* tetragonal La₆YS₈ (I4/mmm), neutral lanthanum monovacancy, 30-site supercell, all Δμ = 0 relative to the elemental phases: BEEF-vdW (remark: doubtful: it includes the strain energy of another functional's geometry) E_f 2.4 eV
* monoclinic ScBN₂ (C2/m): GGA-PBEsol formation energy per atom -1.2 eV atom⁻¹
* rhombohedral LaCo₁₂B₆ (R3̄m), neutral hydrogen in an interstitial position, cell size N_atoms = 38: GGA-PBEsol electronic density of states near the Fermi level (within about 0.4 eV) 0.832 states/eV per atom, spin polarization ratio near the Fermi energy -19.48 %, net μ_spin per cell 12.2 μB, maximum atom-resolved spin moment 0.865 μB
* tetragonal SrMoO₄, scandium-on-strontium substitution, substitution level 1/4: DFT-LDA (remark: doubtful) net μ_spin per cell 0.361 μB, maximum atom-resolved spin moment 0.102 μB